According to HSE06 hybrid DFT, Cl on O's site next to a vacancy of O in monoclinic ZrO2 (space group P21/c) (remark: Cl_O–v_O(+5) may not be converged; the host may rearrange around Cl_O(+3)) has a binding energy (positive if they attract) (Cl_O(+3) + v_O(+2) → Cl_O–v_O(+5)) of -0.17 eV.
At the HSE06 hybrid DFT level, the N$_{O}$–La$_{Zr}$ complex in zirconium(IV) silicate (space group I4$_1$/amd) (remark: La_Zr–N_O(+5) may not be converged; the host may rearrange around La_Zr–N_O(+5); N_O(+5) can rearrange into a lower defect; N_O(+5) may not be converged; the host may rearrange around N_O(+5)) shows a binding energy (positive if they attract) (Fermi level at the valence band's top) of 0.85 eV.
According to r2SCAN meta-GGA, the V$_{Si}$–Sc$_{Si}$ complex in 4H-carborundum (remark: Sc_Si–v_Si(0) can rearrange into a lower defect; the host may rearrange around Sc_Si–v_Si(0); Sc_Si–v_Si can rearrange into a lower defect; v_Si can rearrange into a lower defect) has a binding energy (positive if they attract) (Sc_Si(0) + v_Si(0) → Sc_Si–v_Si(0)) of 0.61 eV.
According to PBE0, Si on Hf's site next to Ta on Hf's site in HfZrO4 (space group Pc) (an ordered alloy) has a binding energy (positive if they attract) (Si_Hf(+1) + Ta_Hf(+1) → Si_Hf–Ta_Hf(+2)) of 0.14 eV, a binding energy (positive if they attract) (Si_Hf(0) + Ta_Hf(+1) → Si_Hf–Ta_Hf(+1)) of 0.39 eV and a binding energy (positive if they attract) (Si_Hf(-1) + Ta_Hf(0) → Si_Hf–Ta_Hf(-1)) of 0.34 eV.